First-principles data

HSE06 on r2SCAN geometries predicts that an In atom (bonded to 5 O; 3.87 Å from the defect) at an O vacancy holding two H (charge 0; as two H on metals; the missing O was bonded to 2 In, 1 Ga and 1 Zn; nearest metals Ga at 1.8 Å, In at 2.2 Å, In at 2.3 Å, Zn at 2.3 Å and In at 3.6 Å) in a-InGaZnO4 cooled at a rate of 270 × 10¹² K/s (remark: such values missed their lab check, which had only other elements; a learned potential made the glass) has a QCC C_Q for In-115 of -257 MHz.